Calculated properties

[GGA-PBEsol] ordered K0.5Na0.5TcCl6 (R-3m, no. 166) (remark: doubtful: the cell and its end members may not have kept one structure): energy of mixing from KTcCl6 and NaTcCl6 in the R-3m structure = -10.78 meV/atom